Simulation summary

Ti3VC2P2 (space group P-3m1), +1.2% uniaxial strain along [0001] by HSE06 hybrid DFT => density of states within about 0.4 eV of the Fermi energy 0.335 states/eV per atom, energy relative to the unstrained structure 1.951 meV/atom, uniaxial tensile stress (negative in compression) 3.891 GPa
In6BAsP2Sb4 (space group #8) by PET-MAD-S 1.6 (machine-learned potential) => formation enthalpy -0.08 eV atom⁻¹
Sc2InGaO6 (space group R3), +1.5% uniaxial strain along [11-20] by r2SCAN meta-GGA => electron band mass 0.43 mₑ
PtNi7 (space group #65) by DFT (PBEsol) => maximum first-shell bond length around nickel 2.571 Å
PtPdCuGa (space group #99) by vdW-DF2 => average volume per atom 15.8 Å³/atom
Sn2TiO4 (space group #135), +1.5% biaxial strain in the (001) plane by PET-OMat-S (machine-learned potential) => energy relative to the unstrained structure 2.191 meV/atom, mean biaxial stress (tension positive) 1.343 GPa
CuFe2Se4 (space group C2/m) by DFT (PBEsol) => bulk modulus B 91 GPa
Cr4BC (space group #97) by TPSS => density of states within about 0.2 eV of the Fermi energy 0.821 states/eV per atom